With DFT (r2SCAN), we obtain for Mg4ScY5 (space group P4/mmm) a nearest neighbours (Y–Mg) of 3.29 Å and a nearest neighbours (Y–Sc) of 3.38 Å.

Calculations on MnLi3NaN3 (space group R-3) with DFT (r2SCAN) yield a nearest neighbours (Mn–N) of 1.69 Å, a nearest neighbours (Li–N) of 1.98 Å and a nearest neighbours (Na–N) of 2.57 Å.

Calculations on SnAl4Ga3Sr2 (space group P-4m2) with DFT (r2SCAN) yield a nearest neighbours (Ga–Al) of 2.53 Å, a nearest neighbours (Al–Sn) of 2.73 Å and a nearest neighbours (Sr–Al) of 3.46 Å.

Calculations on C16H17ClN2O3 (space group P-1) with r2SCAN+rVV10 yield a nearest neighbours (H–N) of 1.01 Å, a nearest neighbours (H–O) of 1.02 Å, a nearest neighbours (C–H) of 1.08 Å, a nearest neighbours (C–O) of 1.24 Å, a nearest neighbours (C–N) of 1.33 Å and a nearest neighbours (C–C) of 1.38 Å.

Calculations on VPd3S4 (space group P-43m) with DFT (r2SCAN) yield a nearest neighbours (V–S) of 2.21 Å and a nearest neighbours (Pd–S) of 2.38 Å.

Calculations on IrLaAsO (space group P4/nmm) with DFT (r2SCAN) yield a nearest neighbours (La–O) of 2.38 Å and a nearest neighbours (Ir–As) of 2.46 Å.

With DFT (r2SCAN), we obtain for CuNi4Y2Sb3 (space group P-4m2) a nearest neighbours (Ni–Sb) of 2.43 Å, a nearest neighbours (Ni–Cu) of 2.45 Å and a nearest neighbours (Y–Sb) of 3.20 Å.

With DFT (r2SCAN), we obtain for ScAgSrF6 (space group P-31c) a nearest neighbours (Sc–F) of 2.02 Å, a nearest neighbours (Sr–F) of 2.44 Å and a nearest neighbours (Ag–F) of 2.45 Å.

Calculations on ordered BaIn2.5Al1.5 (space group P-4m2) with DFT (r2SCAN) yield a nearest neighbours (In–Al) of 2.74 Å, a nearest neighbours (Al–Al) of 2.81 Å, a nearest neighbours (In–In) of 2.97 Å and a nearest neighbours (Ba–In) of 3.68 Å.

Calculations on Y3GeS2 (space group P-3m1) with DFT (r2SCAN) yield a nearest neighbours (Y–S) of 2.79 Å and a nearest neighbours (Y–Ge) of 2.82 Å.

Calculations on Gd4Ga2O9 (space group P21/c) with DFT (r2SCAN) yield a nearest neighbours (Ga–O) of 1.81 Å and a nearest neighbours (Gd–O) of 2.23 Å.

Calculations on GaSiP3 (space group Pnma) with DFT (r2SCAN) yield a nearest neighbours (P–P) of 2.17 Å, a nearest neighbours (Si–P) of 2.23 Å and a nearest neighbours (Ga–P) of 2.44 Å.

With r2SCAN+rVV10, we obtain for MoTa3Se2S6 (space group Imm2) a nearest neighbours (Mo–S) of 2.42 Å, a nearest neighbours (Ta–S) of 2.45 Å and a nearest neighbours (Mo–Se) of 2.54 Å.

Calculations on WO5Te (space group Cc) with DFT (r2SCAN) yield a nearest neighbours (W–O) of 1.75 Å and a nearest neighbours (Te–O) of 1.88 Å.

Calculations on Rb3K2AgI6 (space group C2/m) with r2SCAN+rVV10 yield a nearest neighbours (Ag–I) of 3.16 Å, a nearest neighbours (K–I) of 3.46 Å and a nearest neighbours (Rb–I) of 3.56 Å.

Calculations on VPd3Te8 (space group C2/m) with r2SCAN+rVV10 yield a nearest neighbours (Pd–Te) of 2.69 Å and a nearest neighbours (V–Te) of 2.70 Å.

Calculations on Np2AcRb3O9 (space group P-3m1) with r2SCAN+U yield a nearest neighbours (Np–O) of 2.01 Å, a nearest neighbours (Ac–O) of 2.46 Å and a nearest neighbours (Rb–O) of 3.08 Å.

With DFT (r2SCAN), we obtain for AlIr2La2 (space group C2/c) a nearest neighbours (Ir–Al) of 2.58 Å and a nearest neighbours (La–Ir) of 3.03 Å.

With r2SCAN+rVV10, we obtain for SnPbSr2Se4 (space group P2/m) a nearest neighbours (Sn–Se) of 3.06 Å, a nearest neighbours (Pb–Se) of 3.09 Å and a nearest neighbours (Sr–Se) of 3.09 Å.

Calculations on CrTlO4 (space group Pnma) with DFT (r2SCAN) yield a nearest neighbours (Cr–O) of 1.58 Å and a nearest neighbours (Tl–O) of 2.22 Å.

With r2SCAN+rVV10, we obtain for LiC3O3N3H3Cl (space group R3m) a nearest neighbours (N–H) of 1.03 Å, a nearest neighbours (C–O) of 1.22 Å, a nearest neighbours (Li–O) of 1.91 Å and a nearest neighbours (H–Cl) of 2.08 Å.

Calculations on Cu3S2 (space group R32) with DFT (r2SCAN) yield a nearest neighbours (Cu–S) of 2.32 Å.

With DFT (r2SCAN), we obtain for Ga8In3 (space group Immm) a nearest neighbours (Ga–Ga) of 2.47 Å and a nearest neighbours (In–Ga) of 3.16 Å.

With DFT (r2SCAN), we obtain for Al4Pd5Nb (space group P4/mmm) a nearest neighbours (Pd–Al) of 2.59 Å and a nearest neighbours (Nb–Pd) of 2.89 Å.

Calculations on AgLaCa2Te4 (space group P2/m) with r2SCAN+rVV10 yield a nearest neighbours (Ag–Te) of 3.13 Å, a nearest neighbours (Ca–Te) of 3.14 Å and a nearest neighbours (La–Te) of 3.18 Å.

Calculations on Ru5WV2 (space group Pbam) with DFT (r2SCAN) yield a nearest neighbours (W–Ru) of 2.47 Å and a nearest neighbours (V–Ru) of 2.49 Å.

With r2SCAN+rVV10, we obtain for CdLiFrSe2 (space group I-4m2) a nearest neighbours (Cd–Se) of 2.66 Å, a nearest neighbours (Li–Se) of 2.66 Å and a nearest neighbours (Fr–Se) of 3.81 Å.

With r2SCAN+rVV10, we obtain for Pb3Ag4CsCl12 (space group R32) a nearest neighbours (Ag–Cl) of 2.43 Å, a nearest neighbours (Pb–Cl) of 2.78 Å and a nearest neighbours (Cs–Cl) of 3.47 Å.

Calculations on FePdCu (space group P21/m) with DFT (r2SCAN) yield a nearest neighbours (Cu–Cu) of 2.55 Å and a nearest neighbours (Fe–Pd) of 2.57 Å.

With DFT (r2SCAN), we obtain for Ir3Sr2 (space group Cmce) a nearest neighbours (Ir–Ir) of 2.59 Å and a nearest neighbours (Sr–Ir) of 3.17 Å.

With DFT (r2SCAN), we obtain for ZnBi2O6 (space group P-31m) a nearest neighbours (Bi–O) of 2.12 Å and a nearest neighbours (Zn–O) of 2.16 Å.

With DFT (r2SCAN), we obtain for Ag5Se2F2 (space group C2/m) a nearest neighbours (Ag–F) of 2.21 Å and a nearest neighbours (Ag–Se) of 2.54 Å.